Simulation summary

At the r²SCAN+rVV10 level, As2 Ba5 O2 (space group Ima2) shows a density of 5.05 g/cm³, a formation energy with respect to competing phases of 21 meV atom⁻¹ and an E$_{coh}$ of 4.56 eV/atom.
According to r²SCAN+U, O4 V1 Zr1 (space group I4$_1$/a) has a density of 5.35 g/cm³ and a formation energy with respect to competing phases of 29 meV atom⁻¹.
At the r²SCAN level, Pb1 Pt1 Sb1 (space group P2/m) shows a density of 11.55 g/cm³, a formation energy with respect to competing phases of 16 meV atom⁻¹, an E$_{coh}$ of 4.05 eV/atom and a density of states at the Fermi energy of 0.44 per eV per atom.
At the r²SCAN level, In8(AsClF5)(AsF6)7 (space group P1) shows a density of 4.09 g/cm³, a formation energy with respect to competing phases of 291 meV atom⁻¹ and an E$_{coh}$ of 3.51 eV/atom.
At the r²SCAN level, BaSrAg3 (space group Cmcm) shows a density of 5.95 g/cm³, a formation energy with respect to competing phases of 7 meV atom⁻¹, an E$_{coh}$ of 2.77 eV/atom and a density of states at the Fermi energy of 0.47 per eV per atom.
According to r²SCAN, Li2Cd2O3 (space group R-3m) has a density of 6.21 g/cm³, a formation energy with respect to competing phases of 0 meV atom⁻¹ and an E$_{coh}$ of 3.54 eV/atom.
At the r²SCAN+rVV10 level, Cu2 Hg1 S1 Se3 Si1 (space group Cm) shows a density of 6.08 g/cm³, a formation energy with respect to competing phases of 11 meV atom⁻¹ and an E$_{coh}$ of 3.50 eV/atom.
At the r²SCAN+rVV10 level, Hf4C3N (space group R-3m) shows a density of 12.98 g/cm³, a formation energy with respect to competing phases of 8 meV atom⁻¹, an E$_{coh}$ of 8.22 eV/atom and a density of states at the Fermi energy of 0.14 per eV per atom.
According to r²SCAN, Ni1 Ta5 (space group C2/m) has a density of 15.82 g/cm³, a formation energy with respect to competing phases of 108 meV atom⁻¹, an E$_{coh}$ of 7.43 eV/atom and a density of states at the Fermi energy of 0.80 per eV per atom.
At the r²SCAN+rVV10 level, pyrite-type ZnSe$_2$ shows a density of 6.01 g/cm³, a formation energy with respect to competing phases of 107 meV atom⁻¹ and an E$_{coh}$ of 2.81 eV/atom.
At the r²SCAN level, Dy3 Ge4 Pt7 (space group C2/m) shows a density of 14.39 g/cm³, a formation energy with respect to competing phases of 6 meV atom⁻¹ and a density of states at the Fermi energy of 0.39 per eV per atom.
According to GGA-PBEsol, Al1 Hf2 (space group I4/mcm) has a density of 10.74 g/cm³, a formation energy with respect to competing phases of 66 meV atom⁻¹ and a density of states at the Fermi energy of 0.98 per eV per atom. Experimentally, it has a density of 10.283 g/cm³ (X-ray).
According to r²SCAN, Ir1 La4 (space group Pbcm) (no spin) has a density of 7.43 g/cm³, an E$_{coh}$ of 4.96 eV/atom and a density of states at the Fermi energy of 1.319 per eV per atom.
According to optB86b-vdW, F48 N8 Nb1 O16 Sb7 (space group Immm) has a density of 3.36 g/cm³ and a formation energy with respect to competing phases of -7 meV atom⁻¹.
At the r²SCAN level, As1 Ho1 O6 Ra2 (space group Fm$\bar{3}$m) shows a density of 9.22 g/cm³ and a formation energy with respect to competing phases of 92 meV atom⁻¹.
According to r²SCAN, LiMnZn6 (space group P4/mmm) has a density of 6.77 g/cm³, a formation energy with respect to competing phases of 28 meV atom⁻¹, an E$_{coh}$ of 1.81 eV/atom and a density of states at the Fermi energy of 0.32 per eV per atom.